Simulation summary

[MACE-MPA-0 (machine-learned potential)] V6GeSi (Pm-3, No. 200), neutral point defect Vac_{Si}, 32-atom cell, from the pure elements: formation enthalpy = 4.61 eV
[AM05] Sn2GeSi5 (Cm, No. 8), neutral point defect Si_{i}, 32-atom cell, from the pure elements (remark: doubtful: it includes the strain energy of another functional's geometry): formation enthalpy = 2.35 eV
[SevenNet-l3i5 (machine-learned potential)] stishovite (SiO2) (P42/mnm), neutral H interstitial, 24-atom cell, O-rich: formation enthalpy = 1.74 eV
[MACE-MPA-0 (machine-learned potential)] GeSnSSe (R3m, No. 160), neutral point defect V_{Sn}, 28-atom cell, from the pure elements: formation enthalpy = 0.29 eV
[PBE] Sc4YN5 (C2/m), neutral N vacancy (next to 4 Sc and 2 Y), 50-atom cell, from the pure elements: formation enthalpy = 2.99 eV
[MACE-MPA-0 (machine-learned potential)] AlB2-type TiB2 (P6/mmm, No. 191), neutral point defect V_{Ti}, 24-atom cell, Ti-rich: formation enthalpy = 5.08 eV
[r2SCAN+D3(BJ)] Se (P3121, No. 152), neutral point defect Se_{i}, 27-atom cell, from the pure elements (remark: doubtful: it relaxed to a cell whose proportions differ from the given one's by over 8%): formation enthalpy = 0.95 eV
[PBE] Na2Ti2Sb2O (I4/mmm, No. 139), neutral point defect V_{Na}, 35-atom cell, from the pure elements (remark: doubtful: it includes the strain energy of another functional's geometry): formation enthalpy = 0.70 eV
[PET-OMat-S (machine-learned potential)] B2NP (R3m, No. 160), neutral point defect V_{P}, 28-atom cell, from the pure elements: formation enthalpy = 2.07 eV
[r²SCAN] MgAg6Zn (P4/mmm, No. 123), neutral point defect V_{Ag} (next to 8 Ag and 4 Zn), 32-atom cell, from the pure elements: formation enthalpy = 0.64 eV
[PET-OMat-S (machine-learned potential)] Hf2Ti5N7 (P-1, No. 2), neutral point defect V_{N} (site 4 of 4), 28-atom cell, from the pure elements: formation enthalpy = 3.08 eV
[PBEsol] SnGe7 (P3m1, No. 156), neutral point defect V_{Sn}, 32-atom cell, Ge-rich: formation enthalpy = 2.07 eV
[vdW-DF-cx] L12 Pd3Pt, neutral point defect Pd_{Pt}, 32-atom cell, Pd-rich (remark: doubtful: it includes the strain energy of another functional's geometry): formation enthalpy = 0.01 eV
[PBEsol] cubic NiAs2, neutral point defect V_{As}, 24-atom cell, As-rich (remark: doubtful: it includes the strain energy of another functional's geometry): formation enthalpy = 2.38 eV
[r2SCAN+rVV10] CdZnO2 (Pmn21, No. 31), neutral point defect Cu_{i}, 32-atom cell, from the pure elements (remark: doubtful: it includes the strain energy of another functional's geometry): formation enthalpy = 1.87 eV
[PBE] CuFeHf2O6 (R3, No. 146), neutral point defect Hf_{Cu}, 40-atom cell, from the pure elements: formation enthalpy = -6.30 eV